Calculated properties

r2SCAN predicts that the nitrogen–nitrogen complex (N_O–N_O) in anatase (titanium dioxide) (charge +2, atom: N with 1 N at 1.24 Å and 3 Ti at 1.99 to 2.73 Å, part of the defect) has a ground-state q_Bader(N) of -0.49 e.
r²SCAN on r²SCAN+rVV10 geometries predicts that a surface N atom (bonded to 3 Al, and to Al of the adsorbate; 1.8 Å below the adsorbate-free surface's top heavy atom) beside the adsorbed product of the step N-H* + AlBr3 → N-AlBr2* + HBr on AlN(10-10), with one NH2 on each top Al and one H on each top N (coverage 1.08 per nm²) (remark: the product may have lower forms) has a Bader atomic charge q(N) in the electronic ground state of -2.39 e and a net Bader charge of the core-ionized nitrogen atom, core-hole charge included of -1.76 e.